Computed values

HSE06 with independent particles run on LiCrSi2O6 (space group C2/c, monoclinic) finished: Abbe number on HSE06's bands = 52.5, electronic permittivity by independent particles on HSE06's bands = 2.96, absorption coefficient at 193 nm on HSE06's bands = 14.64 per μm
HSE06 with independent particles run on Ba2ThTiO6 (space group P4/mmm, tetragonal) finished: Abbe number on HSE06's bands = 27.4, electronic permittivity by independent particles on HSE06's bands = 4.20, absorption coefficient at 193 nm on HSE06's bands = 57.40 per μm
HSE06 with independent particles run on MgCoF6 (space group R-3, rhombohedral) finished: Abbe number on HSE06's bands = 6.7, electronic permittivity by independent particles on HSE06's bands = 2.72, absorption coefficient at 193 nm on HSE06's bands = 5.53 per μm
HSE06 with independent particles run on AgSnF6 (space group P-1, triclinic) finished: Abbe number on HSE06's bands = 17.0, electronic permittivity by independent particles on HSE06's bands = 2.23, absorption coefficient at 193 nm on HSE06's bands = 11.68 per μm
HSE06 with independent particles run on Gd2Zr2O7 (space group Fd-3m, cubic) finished: Abbe number on HSE06's bands = 42.5, electronic permittivity by independent particles on HSE06's bands = 3.98, absorption coefficient at 193 nm on HSE06's bands = 14.02 per μm
HSE06 with independent particles run on ilmenite-type ZnMnO3 finished: Abbe number on HSE06's bands = 14.3, electronic permittivity by independent particles on HSE06's bands = 5.42, absorption coefficient at 248 nm on HSE06's bands = 64.80 per μm
HSE06 with independent particles run on NaTl2MoF6 (space group Fm-3m, cubic) finished: Abbe number on HSE06's bands = 37.5, electronic permittivity by independent particles on HSE06's bands = 2.99, absorption coefficient at 193 nm on HSE06's bands = 21.701 per μm
HSE06 with independent particles run on Na2CrO4 (space group Cmcm) finished: Abbe number on HSE06's bands = 18.9, electronic permittivity by independent particles on HSE06's bands = 3.46, absorption coefficient at 193 nm on HSE06's bands = 53.14 per μm
HSE06 with independent particles run on Rb2NaMnF6 (space group I4/mmm, tetragonal) finished: Abbe number on HSE06's bands = 64.1, electronic permittivity by independent particles on HSE06's bands = 2.14, absorption coefficient at 193 nm on HSE06's bands = 1.96 per μm
HSE06 with independent particles run on calcite-type FeBO3 (space group R-3c, rhombohedral) finished: Abbe number on HSE06's bands = 18.1, electronic permittivity by independent particles on HSE06's bands = 3.96, absorption coefficient at 193 nm on HSE06's bands = 37.64 per μm